First-principles data

nickel monoaluminide (NiAl) (Pm-3m, cubic), in tension along [210], other stresses relaxed / r2SCAN / separation of the neighboring nickel atoms pulled apart most under tensile loading to 0% strain 2.860 angstrom / separation of the neighboring nickel atoms pulled apart most under tensile loading to 1% strain 2.891 angstrom / separation of the neighboring nickel atoms pulled apart most under tensile loading to 2.5% strain 2.939 angstrom / separation of the neighboring nickel atoms pulled apart most under tensile loading to 5% strain 3.022 angstrom / separation of the neighboring nickel atoms pulled apart most under tensile loading to 7.5% strain 3.108 angstrom / separation of the neighboring nickel atoms pulled apart most under tensile loading to 10% strain 3.195 angstrom